Simulation summary

formula & space group & theory & net magnetic moment μ [μB per atom] \\
\hline
Na$_2$Fe(SO$_4$)$_2$·4H$_2$O & P2$_1$/c & r2SCAN+U & 0.16 \\
CeNi$_2$B$_2$C & I4/mmm & r2SCAN & 0.09 \\
BaMn2Bi2 & I4/mmm & r2SCAN+rVV10 & 0.00 \\
LuRhF$_7$ & P2$_1$ & r2SCAN & 0.11 \\
Ca$_2$CoGa$_2$ & C2/m & r2SCAN & 0.00 \\
AuGa$_2$Cl$_8$ & C2/m & r2SCAN+rVV10 & 0.00 \\
Sr2FePuO6 & P21/c & r2SCAN+U & 0.80 \\
K$_2$VF$_5$·H$_2$O & C2/c & r2SCAN+U & 0.18 \\
Li$_2$MgPaTe$_4$ & P2/m & r2SCAN+rVV10 & 0.00 \\
cupromolybdite (Cu$_3$Mo$_2$O$_9$) & - & r2SCAN+U & 0.00 \\
La$_3$In & I4/mmm & r2SCAN & 0.17 \\
Sc$_4$PdTe & Pnma & r2SCAN & 0.00 \\
CeMg2Ni9 & R-3m & r2SCAN & 0.21 \\
rhombohedral NaBi2US6 (sodium bismuth uranium sulfide) & R3, #146 & r2SCAN+rVV10 & 0.10 \\
K$_2$Li$_2$PaS$_4$ & C2/m & r2SCAN & 0.00 \\
La$_2$ScMg$_5$ & I4/mmm & r2SCAN & 0.09 \\